Computed values

NH2/NH-terminated β-Si3N4(0001) with 6.0 NH2 nm⁻² and 6.0 NH nm⁻², N atom (in C4H15HfN4; bonded to 2 H and N; accepting an H bond from N) of the adsorbed product of the step N-Hf(NMe2)3* + N2H4 → N-Hf(NMe2)2(NHNH2)* + HNMe2 (earlier: Hf(NMe2)4 binds at N-H and loses NMe2 as HNMe2), coverage = 0.67/nm2 by HSE06 ΔSCF on r2SCAN+rVV10 geometries (remark: its lab check passed, but had no case like this; the product may have lower forms) => core-level N 1s binding energy (from the vacuum level of the adsorbate-free surface, calibrated to one measured line) 403.81 eV, core-level N 1s binding-energy shift (relative to the substrate's own line) 3.38 eV
TaN(001)/m-HfO2(001)/TaN(001) stack, N atom (bonded to 5 Ta at 2.12 to 2.32 Å; in the electrode's outer plane) in a stack by PBEsol ΔSCF on r2SCAN geometries (remark: atoms' shifts narrowly missed their lab check; one small model of the interface; the stack has a lower, rebuilt form) => core-level N 1s binding energy (from the Fermi level, calibrated to one measured line) 398.01 eV, core-level N 1s binding-energy shift (relative to the mean line inside the electrode) 0.00 eV, initial-state part of the N 1s shift (relative to the mean line inside the electrode) 0.04 eV, final-state (screening) part of the N 1s shift (relative to the mean line inside the electrode) -0.04 eV
TiN(111) with a complete NH monolayer at the would-be N positions, surface N atom (bonded to 3 Ti, and to Hf of the adsorbate; level with the adsorbate-free surface's top heavy atom) beside the adsorbed product of the step N-H* + Hf(NMe2)4 → N-Hf(NMe2)3* + HNMe2, coverage = 1.08/nm2 by PBEsol ΔSCF on r2SCAN+rVV10 geometries (remark: its lab check passed, but had no case like this; an idealized termination; the product may have lower forms) => core-level N 1s binding energy (from the Fermi level, calibrated to one measured line) 396.10 eV, core-level N 1s binding-energy shift (relative to the substrate's own line) -1.33 eV
dried amorphous SiO2 substrate with exposed, strained silicon sites and 1.4 × 10¹⁴ free OH groups per cm², N atom (bonded to 3 C, and to Si of the surface) of intact adsorbed NMe3, coverage = 0.69/nm2 by r2SCAN ΔSCF on r2SCAN+rVV10 geometries (remark: its lab check passed, but had no case like this; one small patch, and a learned potential made the glass; the surface is metastable, as it has a lower form) => core-level N 1s binding energy (from the vacuum level of the adsorbate-free surface, calibrated to one measured line) 407.31 eV
Ru(0001), with a full layer of H in fcc hollows, N atom (in C2H7N, which has no bond to the surface; bonded to H and 2 C) of reacted Sn(NMe2)4 (split into C6H18N3Sn (on Ru) and C2H7N (with H from the slab, with no bond to the surface)), coverage 0.99 per nm² by RPBE ΔSCF on r2SCAN+rVV10 geometries (remark: its lab check passed, but had no case like this; other products may be lower; a charge-transfer final state, so the main line may lie higher) => core-level N 1s binding energy (from the Fermi level, calibrated to one measured line) 398.77 eV
hydroxylated m-ZrO2(-111) at a bridging OH coverage of 4.5 nm⁻², N atom (in C6H18N3O3Zr; bonded to 2 C and Zr) of the adsorbed product of the step O-Zr(NMe2)3* + O3 → O-Zr(NMe2)2(NMeCH2-OOOH)* (earlier: Zr(NMe2)4 binds at O-H and loses NMe2 as HNMe2), coverage = 0.75/nm2 by HSE06 ΔSCF on r2SCAN+rVV10 geometries (remark: its lab check passed, but had no case like this; the product may have lower forms) => core-level N 1s binding energy (from the vacuum level of the adsorbate-free surface, calibrated to one measured line) 402.39 eV
bare RuAl(110) surface, N atom (in C6H15NSi; bonded to 2 C and Si) of reacted SiH3(NiPr2) (split into C6H15NSi (on Al and Ru) and 2 × H (on Ru)), coverage = 1.00/nm2 by r2SCAN ΔSCF on r2SCAN+rVV10 geometries (remark: its lab check passed, but had no case like this; other products may be lower) => core-level N 1s binding energy (from the Fermi level, calibrated to one measured line) 398.23 eV
Si(100)-(2×1) with every dimer capped by one NH2 and one H, the NH2 groups aligned on one side of the row, surface N atom (bonded to 3 H and Si; donating an H bond to Br, donating an H bond to N; level with the adsorbate-free surface's top heavy atom) beside reacted HBr (split into Br (with no bond to the surface) and H (on N)), coverage = 0.85/nm2 by PBEsol ΔSCF on r2SCAN+rVV10 geometries (remark: its lab check passed, but had no case like this; other products may be lower) => core-level N 1s binding energy (from the vacuum level of the adsorbate-free surface, calibrated to one measured line) 404.55 eV